FeIr4 (I4/m) by r2SCAN meta-GGA => volume 13.9 Å3/atom